DFT results

When monoclinic Ag$_4$HgGe$_2$S$_7$ in Cc, monoclinic is calculated with r2SCAN+D3(BJ)-ATM (remark: doubtful: it includes the strain energy of another functional's geometry), the formation energy from the elements is -0.3 eV/atom.

When tetragonal intermetallic CaPtCuGa$_2$ in I-4m2, tetragonal is calculated with vdW-DF-cx (remark: doubtful: it includes the strain energy of another functional's geometry), the formation energy from the elements is -0.5 eV/atom.

When trigonal intermetallic Fe$_7$Ni$_2$ in P-3m1, trigonal is calculated with DFT-r2SCAN, the formation energy from the elements is 0.0 eV/atom.

We ran DFT-PBEsol on tetragonal barium molybdate(VI) and found that its formation energy from the elements is -2.6 eV/atom. Experiment gives it a formation enthalpy of -372.4 kcal/mol, or -2.691 eV/atom (298 K).

When trigonal barium magnesium zinc antimonide Ba$_3$Mg$_5$ZnSb$_6$ in P31m, trigonal is calculated with DFT-PBEsol, the formation energy from the elements is -0.7 eV/atom.

We ran DFT-PBEsol on trigonal intermetallic Co$_5$Pd$_4$Ni in P3m1, trigonal and found that its formation energy from the elements is 0.1 eV/atom.

We ran DFT-PBEsol on Mo2SiGe3 in Cm and found that its formation energy from the elements is -0.3 eV/atom.

We ran DFT (LDA) on monoclinic intermetallic Ta$_2$Pd$_4$Au$_3$ in C2/m, monoclinic (remark: doubtful: it includes the strain energy of another functional's geometry) and found that its formation energy from the elements is -0.4 eV/atom.

We ran DFT-PBEsol on monoclinic barium strontium magnesium arsenide BaSr$_2$Mg$_2$As$_4$ in C2/m, monoclinic and found that its formation energy from the elements is -1.0 eV/atom.

When orthorhombic intermetallic TiRh in Cmcm, orthorhombic is calculated with DFT-HSE06 (remark: doubtful: it includes the strain energy of another functional's geometry), the formation energy from the elements is -1.0 eV/atom. In the lab, TiRh (phase not stated) shows a formation enthalpy of -143 kJ/mol (calorimetry at 1400 K, high-temperature mixing calorimetry).

We ran r2SCAN-L on orthorhombic intermetallic TaNbRu$_3$ in Cmcm, orthorhombic (remark: doubtful: it includes the strain energy of another functional's geometry) and found that its formation energy from the elements is -0.2 eV/atom.

When tetragonal intermetallic Pd$_4$Bi$_3$ in I4/mmm, tetragonal is calculated with MACE-MPA-0 (machine-learned potential), the formation energy from the elements is -0.3 eV/atom.

When MgCd3Zn2Te3Se3 in Cm is calculated with DFT-r2SCAN, the formation energy from the elements is -0.7 eV/atom.

We ran MS-B86bl on monoclinic Si$_4$GeCSn$_2$ in Pm, monoclinic and found that its formation energy from the elements is 0.4 eV/atom.

We ran DFT-r2SCAN on AgSbS2 in Pnma and found that its formation energy from the elements is -0.3 eV/atom. Experimentally, AgSbS2 (phase not stated) has a formation enthalpy of -103 kJ/mol (298 K, EMF).

We ran DFT (LDA) on hexagonal indium gallium sulfide InGaS$_3$ in P6$_1$, hexagonal (remark: doubtful: it includes the strain energy of another functional's geometry) and found that its formation energy from the elements is -0.7 eV/atom.

We ran DFT-HSE06 on tetragonal intermetallic ScZr$_4$Ru$_5$ in P4/mmm, tetragonal (remark: doubtful: it includes the strain energy of another functional's geometry) and found that its formation energy from the elements is -0.9 eV/atom.

When BiNbO4 in C2/c is calculated with r2SCAN+D3(BJ)-ATM, the formation energy from the elements is -2.3 eV/atom.

We ran r2SCAN+D3(BJ) on monoclinic yttrium rhodium silicide Y$_2$RhSi$_2$ in C2/m, monoclinic (remark: doubtful: it includes the strain energy of another functional's geometry) and found that its formation energy from the elements is -1.1 eV/atom.

We ran DFT-PBEsol on Mg2La4IrRh5Ga8 in Fmm2 and found that its formation energy from the elements is -0.7 eV/atom.

We ran MACE-MPA-0 (machine-learned potential) on orthorhombic Ba$_2$Ti$_2$PN$_3$ in Imma, orthorhombic and found that its formation energy from the elements is -1.1 eV/atom.

When tetragonal intermetallic CrMn$_2$Al in P4/mmm, tetragonal is calculated with BEEF-vdW (remark: doubtful: it includes the strain energy of another functional's geometry), the formation energy from the elements is 0.0 eV/atom.

When La4Y2PSb5 in P-1 is calculated with TM (remark: doubtful: it includes the strain energy of another functional's geometry), the formation energy from the elements is -1.3 eV/atom.

We ran DFT-HSE06 on monoclinic intermetallic Au$_8$Zn$_2$Sn in C2/m, monoclinic (remark: doubtful: it includes the strain energy of another functional's geometry) and found that its formation energy from the elements is -0.1 eV/atom.

We ran DFT-r2SCAN on orthorhombic iridium tungsten oxide IrWO$_5$ in Amm2, orthorhombic and found that its formation energy from the elements is -1.5 eV/atom.

When a sheet of CaZnAsCl in R-3m (1 layer) is calculated with DFT (LDA), the formation energy from the elements is -1.4 eV/atom.

We ran DFT-HSE06 on BaPbZr2O6 in Imm2 and found that its formation energy from the elements is -3.0 eV/atom.

When tetragonal lanthanum gallium oxide La$_3$GaO in P4/mmm, tetragonal is calculated with MACE-MPA-0 (machine-learned potential) (remark: doubtful: it relaxed to a cell whose proportions differ from the given one's by over 8%), the formation energy from the elements is -1.4 eV/atom.

When rhombohedral Zn$_7$S$_2$Te$_5$ in R3m, rhombohedral is calculated with SevenNet-l3i5 (machine-learned potential), the formation energy from the elements is -0.5 eV/atom.

When trigonal intermetallic Sc$_2$AuGa$_3$ in P3m1, trigonal is calculated with DFT (LDA) (remark: doubtful: it includes the strain energy of another functional's geometry), the formation energy from the elements is -0.7 eV/atom.

We ran PBEsol+D4 on an ultrathin sheet of orthorhombic gold indium telluride AuInTe$_2$ in Pccm, orthorhombic (1 layer) and found that its formation energy from the elements is 0.1 eV/atom.

When IrPTe in P213 is calculated with SG4 (remark: doubtful: it includes the strain energy of another functional's geometry), the formation energy from the elements is -0.6 eV/atom.